First-principles data

formula  case  functional  remark  result
dissociation of adsorbed NH into adsorbed H and N on Al/Sc-terminated Al3Sc(111)  -  harmonic transition-state theory on r2SCAN+rVV10//rev-vdW-DF2  the same calculation in rev-vdW-DF2 missed its lab check on barriers  log10(k_f/s⁻¹) at 200 °C -5.3; log10(k_f/s⁻¹) at 300 °C -2.0; log10(k_f/s⁻¹) at 400 °C 0.2; common logarithm of the rate constant of the back reaction in s⁻¹ per site, at 300 °C and unit coverages 1.3
the reaction HCO* → CO* + H* on Al-terminated γ-TiAl(110)  -  harmonic transition-state theory on r2SCAN+rVV10//rev-vdW-DF2  the same calculation in rev-vdW-DF2 missed its lab check on barriers; the slab's lower magnetic state isn't used  log10(k_f/s⁻¹) at 200 °C 8.9; log10(k_f/s⁻¹) at 300 °C 9.7; log10(k_f/s⁻¹) at 400 °C 10.3; common logarithm of the rate constant of the back reaction in s⁻¹ per site, at 300 °C and unit coverages 6.4
formation of HCl* and OH* from H2O* and Cl* on the (001) facet of β-Mo2N terminated by both molybdenum and nitrogen  -  harmonic transition-state theory on optB88-vdW//rev-vdW-DF2  the same calculation in rev-vdW-DF2 missed its lab check on barriers; a lower minimum lies just before the saddle  log₁₀(k_1/s⁻¹), forward step, per site with θ = 1 for each adsorbed reactant, T = 200 °C 0.2; log₁₀(k_1/s⁻¹), forward step, per site with θ = 1 for each adsorbed reactant, T = 300 °C 2.4; log₁₀(k_1/s⁻¹), forward step, per site with θ = 1 for each adsorbed reactant, T = 400 °C 4.0
reaction Ru(CH3NC(CH3)NCH2)(Me-amd)(CO)2* → Ru(Me-amd)(CO)2* + CH3NC(CH3)NCH2* on Ru(0001)  Me-amd: N,N'-dimethylacetamidinate  harmonic transition-state theory on rev-vdW-DF2  this method missed its lab check on barriers; the barrier may be far too high, as the path may not begin at the reactant's lowest pose; no saddle, as the path falls straight to the products  log10(k_f/s⁻¹) at 200 °C 9.9; log10(k_f/s⁻¹) at 300 °C 10.4; log10(k_f/s⁻¹) at 400 °C 10.7; common logarithm of the rate constant of the back reaction in s⁻¹ per site, at 300 °C and unit coverages 3.7
dissociation of adsorbed WO into adsorbed W and O on Si-terminated tetragonal WSi2(112)  -  harmonic transition-state theory on rev-vdW-DF2  this method missed its lab check on barriers; the saddle has no imaginary mode on a rigid slab; a much lower path may exist  log10(k_f/s⁻¹) at 200 °C -5.1; log10(k_f/s⁻¹) at 300 °C -2.1; log10(k_f/s⁻¹) at 400 °C 0.1
bond-breaking step MoF6* → MoF5* + F* on fluorine-precovered molybdenum (110), 10.7 F nm⁻²  simulation cell of 1.12 nm² in the surface plane  harmonic transition-state theory on r2SCAN+rVV10//rev-vdW-DF2  the same calculation in rev-vdW-DF2 missed its lab check on clean surfaces' barriers; the layer rearranges into a higher form than its reference, and a lower one may exist; the layer has a lower arrangement that the search missed; DFT didn't follow the whole path; may be too fast, as any rise to the separated fragments isn't counted  log10(k_f/s⁻¹) at 200 °C 10.1; log10(k_f/s⁻¹) at 300 °C 10.4; log10(k_f/s⁻¹) at 400 °C 10.7
the reaction Al(N(CH3)2)(Cp)* → Al(Cp)* + N(CH3)2* on Al/Ni-terminated NiAl(110)  -  harmonic transition-state theory on optB88-vdW//rev-vdW-DF2  the same calculation in rev-vdW-DF2 missed its lab check on barriers  log10(k_f/s⁻¹) at 200 °C 5.5; log10(k_f/s⁻¹) at 300 °C 6.8; log10(k_f/s⁻¹) at 400 °C 7.8; common logarithm of the rate constant of the back reaction in s⁻¹ per site, at 300 °C and unit coverages 10.4
scission of CH2CH* into C2H2* and H* on the (100) face of the δ phase of Ni2Si terminated by Ni (axes b < a < c)  -  harmonic transition-state theory on RPBE//rev-vdW-DF2  -  log10(k_f/s⁻¹) at 200 °C 2.2; log10(k_f/s⁻¹) at 300 °C 4.1; log10(k_f/s⁻¹) at 400 °C 5.4; common logarithm of the rate constant of the back reaction in s⁻¹ per site, at 300 °C and unit coverages 7.2
decomposition of adsorbed CNC(CH2)NC to adsorbed CH2CNC and adsorbed CN on the Rh(111) surface  -  harmonic transition-state theory on RPBE//rev-vdW-DF2  -  log10(k_f/s⁻¹) at 200 °C -4.9; log10(k_f/s⁻¹) at 300 °C -1.8; log10(k_f/s⁻¹) at 400 °C 0.3; common logarithm of the rate constant of the back reaction in s⁻¹ per site, at 300 °C and unit coverages 6.0
reaction cyclo[C(CCH)CCHCHCH]* → cyclo[C(C)CCHCHCH]* + CH* on Ni/Si-terminated NiSi(111)  -  harmonic transition-state theory on r2SCAN+rVV10//rev-vdW-DF2  the same calculation in rev-vdW-DF2 missed its lab check on barriers; a much lower path may exist  log10(k_f/s⁻¹) at 200 °C -9.2; log10(k_f/s⁻¹) at 300 °C -5.3; log10(k_f/s⁻¹) at 400 °C -2.6
Co(TMEDA)Cl2* conversion to Co(TMEDA)Cl* by reaction with AlI2* (by-product AlClI2*) on the Al/Co-terminated CoAl(110) slab  tmeda: tetramethylethylenediamine  harmonic transition-state theory on rev-vdW-DF2  this method missed its lab check on barriers; a bond is so stretched that an adsorbate may be little more than its pieces; the barrier may be far too high, as the path may not begin at the reactant's lowest pose; further bonds break past the saddle  log₁₀(k_1/s⁻¹), forward step, per site with θ = 1 for each adsorbed reactant, T = 200 °C 2.1; log₁₀(k_1/s⁻¹), forward step, per site with θ = 1 for each adsorbed reactant, T = 300 °C 3.9; log₁₀(k_1/s⁻¹), forward step, per site with θ = 1 for each adsorbed reactant, T = 400 °C 5.1
the reaction H2O* + Cl* → HCl* + OH* on Si-terminated hexagonal MoSi2(10-11)  -  harmonic transition-state theory on rev-vdW-DF2  this method missed its lab check on barriers  log₁₀(k_1/s⁻¹), forward step, per site with θ = 1 for each adsorbed reactant, T = 200 °C 8.4; log₁₀(k_1/s⁻¹), forward step, per site with θ = 1 for each adsorbed reactant, T = 300 °C 9.1; log₁₀(k_1/s⁻¹), forward step, per site with θ = 1 for each adsorbed reactant, T = 400 °C 9.5; common logarithm of the rate constant of the back reaction in s⁻¹ per site, at 300 °C and unit coverages 10.1